DFT results

Task: estimate the DFT (r2SCAN) result for BeGa$_{2}$O$_{4}$ (R$\bar{3}$, rhombohedral).
Answer: density 4.54 g/cm³, energy above competing phases 14 meV/atom and cohesive energy 5.30 eV/atom

Q: What does DFT (PBEsol) give for ScHf4Mo4Sn3B12 (P-3m1)?
A: The density is 9.39 g/cm³, the energy above competing phases is 96 meV/atom and the states at Fermi level is 0.30 per eV per atom.

Task: estimate the DFT (r2SCAN) result for NaZr$_{2}$Nb$_{2}$Ge$_{2}$O (P4/nmm, tetragonal).
Answer: density 6.35 g/cm³, energy above competing phases 120 meV/atom, cohesive energy 5.61 eV/atom and states at Fermi level 0.35 per eV per atom

Task: estimate the DFT (r2SCAN) result for Ti$_{16}$Ni$_{48}$C (P3m1, trigonal) (no spin).
Answer: density 8.09 g/cm³, cohesive energy 5.14 eV/atom and states at Fermi level 0.358 per eV per atom

Task: estimate the DFT (r2SCAN) result for Ni3InSn4Sb (P3m1).
Answer: density 7.30 g/cm³, energy above competing phases 148 meV/atom, cohesive energy 3.57 eV/atom and states at Fermi level 0.35 per eV per atom

Q: What does DFT (r2SCAN) give for K$_{2}$CdO$_{2}$ (C2/c, monoclinic)?
A: The density is 3.80 g/cm³, the energy above competing phases is 8 meV/atom and the cohesive energy is 2.98 eV/atom.

Q: What does DFT (r2SCAN) give for Tl$_{2}$Ga$_{2}$Se$_{3}$S (Fmm2, orthorhombic)?
A: The density is 6.51 g/cm³, the energy above competing phases is 22 meV/atom and the cohesive energy is 3.24 eV/atom.

Task: estimate the r²SCAN+rVV10 result for Na$_{2}$BiInS$_{4}$ (P2/c, monoclinic).
Answer: density 4.67 g/cm³, energy above competing phases 11 meV/atom and cohesive energy 3.47 eV/atom

Task: estimate the r²SCAN+rVV10 result for wurtzite magnesium telluride.
Answer: density 3.77 g/cm³, energy above competing phases -494 meV/atom and cohesive energy 3.18 eV/atom
When MgTe (P63mc) is measured, the density is 3.86 g/cm³ (wurtzite, calculated density). When MgTe (phase not stated) is measured, the cohesive energy is 571 kJ/mol (heats of formation).

Q: What does DFT (r2SCAN) give for La$_{2}$TiN$_{3}$ (Immm, orthorhombic)?
A: The density is 6.43 g/cm³, the energy above competing phases is 107 meV/atom and the cohesive energy is 6.04 eV/atom.

Q: What does DFT (r2SCAN) give for LiZr$_{2}$Ta$_{2}$C$_{3}$O$_{2}$ (P2/m, monoclinic)?
A: The density is 8.82 g/cm³, the energy above competing phases is 54 meV/atom, the cohesive energy is 7.39 eV/atom and the states at Fermi level is 0.26 per eV per atom.

Task: estimate the DFT (r2SCAN) result for NdYB2N4 (P1).
Answer: density 5.52 g/cm³ and energy above competing phases 15 meV/atom